Simulation summary

| crystal | system | method | remark | result |
|---|---|---|---|---|
| R3m InGaZnO4 with 11.1% of the Ga atoms replaced by Tl (1.4×10²¹ cm⁻³) | crystal with Ga and Zn in separate layers, periodic array of neutral dopants, at the undoped r2SCAN lattice, no spin-orbit coupling | HSE06 on r²SCAN geometries | not checked against measurements | rms electron–defect scattering matrix element of the dopant multiplied by supercell volume Ω, for q = 0.73 Å⁻¹ at 1.51 eV from the conduction band edge 170 eV Å³ |
| SiFI2* → SiI2* + F* step on the Ni-terminated δ-Ni2Si(100) slab (axes b < a < c) | - | rev-vdW-DF2 | not checked against measurements; a bond is so stretched that an adsorbate may be little more than its pieces | reaction energy at infinite separation of the adsorbed species 0.55 eV |